DFT results

(C4H8O2)(C2I2) [C2/m] by r2SCAN+D4 -> formation energy -0.04 eV per atom
LaIn2 [P6/mmm] by r²SCAN -> volume 28.3 A^3/atom
elemental selenium [R-3] by diffusion Monte Carlo on cohesion (with LDA's fixed nodes, against r2SCAN+rVV10) -> cohesive energy correction ΔE_coh from diffusion quantum Monte Carlo -0.23 eV per atom
titania(H) by r²SCAN -> density ρ 3.45 g/cm3, signed distance to the hull of all other phases (positive above) 65 meV per atom, atomization energy per atom 6.72 eV per atom; vs experiment: density = 3.46 g/cm³ (hollandite TiO2(H)); TiO2 (rutile, P42/mnm): cohesive energy = 6.6 eV per atom
Cr2NbSbO8 [Imm2] by r²SCAN -> density ρ 5.70 g/cm3, signed distance to the hull of all other phases (positive above) 3 meV per atom, atomization energy per atom 5.55 eV per atom
BaThCl6 [P-6] by r2SCAN+rVV10 -> density ρ 4.27 g/cm3, signed distance to the hull of all other phases (positive above) 9 meV per atom, atomization energy per atom 4.80 eV per atom
Cs2Hg3Sn2 [I2_13] by r²SCAN -> formation energy -0.24 eV per atom
Cu2Cd(CN)4 [C2/m] by r²SCAN -> total magnetic moment per atom 0.00 Bohr magnetons per atom